formula & symmetry & theory & result \\
\hline
Ga$_{2}$Se$_{5}$ & C2/m & the study of doping limits (r2SCAN+rVV10, against HSE06's band edges) & n-type Fermi-level limit below E$_{C}$ 0.80 eV; VBM-referenced Fermi energy at the hole-doping limit 0.32 eV; lower of the two doping limits, each measured into the gap from its band edge 0.32 eV \\
CuInSi2O6 & C2/c & the study of doping limits (r2SCAN, against HSE06's band edges) & n-type Fermi-level limit below E$_{C}$ 2.07 eV \\